Simulation summary

[r2SCAN] low-density a-InGaZnO4 (ρ = 4.75 g/cm³), O atom (bonded to 1 In, 1 Ga and 1 Zn; to 2 In, 1 Ga and 1 Zn without the defect; 3.52 Å from the defect) at interstitial H (charge -1; as a hydroxyl; nearest metals Ga at 2.3 Å, In at 2.6 Å, Zn at 3.0 Å, Ga at 3.1 Å and In at 3.1 Å) (remark: such values missed their lab check; a learned potential made the glass; metals trap two of the electrons, and in HSE06 such forms are almost never as stable as charge +1): C_Q(¹⁷O) = 4.84 MHz, electric field gradient asymmetry parameter = 0.74